Calculated properties

We ran transition-state theory on optB88-vdW//r²SCAN+rVV10 on the reaction O-H* + Hf(MeCp)2Me2 → O-Hf(MeCp)2Me* + CH4 (Hf(MeCp)2Me2 = dimethylbis(methylcyclopentadienyl)hafnium) at a full inhibitor layer of (dimethylamino)trimethylsilane (bound by SiMe3(NMe2) + H* → SiC3H9* + C2H7N; 2.8 per nm²), less one molecule per cell, on amorphous SiO2 with 4.1 OH per nm² (1.45 nm² cell, gas at 10 Pa) (remark: not checked against measurements; one patch of a glass that a learned potential made; the slab has a lower form; with estimated vibrations) and found that its Arrhenius activation energy of the reaction from the adsorbed state (250 °C) is 1.09 eV, its log10 of the rate constant of the reaction from the adsorbed state in s⁻¹ (250 °C) is 1.7, its log10 of the reverse rate constant in s⁻¹ (250 °C) is -6.0 and its log10 of the reaction probability per collision (250 °C) is -6.9.